Calculated properties

formula  case  theory  remark  decadic logarithm of the ZPVE-corrected rate constant of the reverse reaction in s⁻¹ at 125 °C  decadic logarithm of the ZPVE-corrected rate constant of the reverse reaction in s⁻¹ at 400 °C
near-interface V_O, SiO2 on Si-strained Si0.5Ge0.5(001)  5.7 Å into the amorphous SiO2 from interface 1, total charge 0, reaction: Si-Si + H2 → Si-H + H-Si  HISS + transition-state theory with a kT/h prefactor  one path at one site in one model; not checked against measurements  -36.4  -16.0